{"compound": "Ca2Ti2O5Br2", "space_group": "I4/mmm, no. 139", "method": "r²SCAN+rVV10", "V/N [Å^3/atom]": 16.7}
{"compound": "Ba2InGeSe5", "space_group": "Cmc21", "method": "r²SCAN+rVV10", "V/N [Å^3/atom]": 28.8}